Simulation summary

amorphous Hf18.18N18.18O45.45Si18.18, interstitial Cl; HSE (remark: this method failed its lab check in oxides; a learned potential made the glass); CTL standard deviation across sites, (+1/0), relative to E_VBM 0.36 eV; CTL standard deviation across sites, (0/-1), relative to E_VBM 0.37 eV; CTL standard deviation across sites, (+1/-1), relative to E_VBM 0.33 eV
amorphous SnO2–ZnO–SiO2 (66 mol% SnO2, 29 mol% ZnO, 5 mol% SiO2); r2SCAN+rVV10 (remark: a learned potential made the glass); harmonic specific heat at 500 K 0.477 kJ/(kg K); harmonic specific heat at 600 K 0.493 kJ/(kg K)
amorphous ZnO–Al2O3–HfO2–In2O3 (81.5 mol% ZnO, 6 mol% Al2O3, 9.8 mol% HfO2, 2.7 mol% In2O3); r2SCAN with HSE06's shift (remark: a learned potential made the glass); RI at 633 nm 1.976
amorphous SiO2–CaO (60 mol% SiO2, 40 mol% CaO); r2SCAN+rVV10 (remark: a learned potential made the glass); k_min(300 K) in the Cahill-Pohl model 1.0 W/m·K; Cahill-Pohl minimum thermal conductivity at high temperature 1.2 W/m·K; compressional wave velocity 5.65 km/s; transverse sound velocity 3.11 km/s
amorphous TiO2–La2O3–Al2O3 (68.4 mol% TiO2, 23.7 mol% La2O3, 7.9 mol% Al2O3); r2SCAN+rVV10 (remark: a learned potential made the glass); average Al Born effective charge Z* 3.00 e; average La Born effective charge Z* 4.33 e; average O Born effective charge Z* -2.45 e; average Ti Born effective charge Z* 4.58 e
amorphous O71.43Ta28.57, interstitial Ni; HSE (remark: this method failed its lab check; a learned potential made the glass); CTL standard deviation across sites, (+3/+2), relative to E_VBM 0.35 eV; CTL standard deviation across sites, (+2/+1), relative to E_VBM 0.43 eV; CTL standard deviation across sites, (+1/0), relative to E_VBM 0.30 eV
amorphous C22H22N11Si45 (2.372 g/cm3); r2SCAN+rVV10 (remark: a learned potential made the glass; this method failed its lab check; its conductivities tend to be low); harmonic Allen-Feldman heat conductivity at room temperature 0.841 W/m·K; thermal diffusivity α at room temperature 0.440 mm²/s
amorphous HfO2-BaO-SiO2 (molar ratio 78:11:11); r²SCAN (remark: a learned potential made the glass); static dielectric constant 15.973
amorphous Al0.8Sc0.2O0.83N0.45; r2SCAN+rVV10 (remark: a learned potential made the glass); mass density 3.236 g cm⁻³; elastic modulus (E) 173.810 GPa; average cation coordination number 4.492; average bond distance 1.912 angstrom; per-atom formation energy -2.620 eV atom⁻¹
amorphous B30Al29Ge29Si12 oxide; r²SCAN (remark: a learned potential made the glass); static dielectric constant 5.587
amorphous Al50Hf33Y17 oxide; r2SCAN+rVV10 (remark: a learned potential made the glass); electronic dielectric constant 3.57; static dielectric constant 14.3
amorphous Al2O3–SiO2–ZrO2 (57.5 mol% Al2O3, 25.2 mol% SiO2, 17.3 mol% ZrO2); r2SCAN+rVV10 (remark: a learned potential made the glass; this method failed its lab check; its conductivities tend to be low); harmonic Allen-Feldman heat conductivity at room temperature 1.17 W/m·K; thermal diffusivity α at room temperature 0.507 mm²/s